First-principles data

## Y3Ag2Al (P4/mmm)
BEEF-vdW results
theoretical bandgap: 0.00 eV

## ordered W0.5Mo2.5Pt (P-4m2, #115)
optB88-vdW results
remark: doubtful
density of electronic states g(E) within roughly 0.2 eV on either side of the Fermi level: 1.027 states/eV per atom

## Na3Ag2F4Br (Cm, #8)
DFT (r2SCAN) results
remark: doubtful
reciprocal of the direction-averaged inverse hole effective mass: 2.619 m_0

## stannite Cu2CdSnTe4, +0.75% uniaxial strain along [100]
PET-MAD-S 1.6 (machine-learned potential) results
volume per atom: 30.4 Å³ per atom

## NbAsS (Immm, #71), +3% uniaxial strain along [001]
SevenNet-0 (machine-learned potential) results
volume per atom: 17.9 Å³ per atom

## barium zirconium sulfide (BaZrS3) (C2/m, #12)
PET-OMAD-S (machine-learned potential) results
lowest optical phonon frequency at Γ (imaginary shown as negative): 14.77 cm^-1

## sinoite (disilicon dinitride oxide), +1.6% biaxial strain in the (100) plane
DFT (r2SCAN) results
lowest optical phonon frequency at Γ (imaginary shown as negative): 164.0 cm^-1
Tr(κL)/3 at room temperature: 87.34 W/mK
orientation-averaged phonon thermal conductivity at room temperature for isotopically pure material: 88.86 W/mK

## ordered MgS0.5Se0.5 (P-4m2, #115)
HSE06+BSE results
589 nm refractive index with excitonic contributions included: 2.330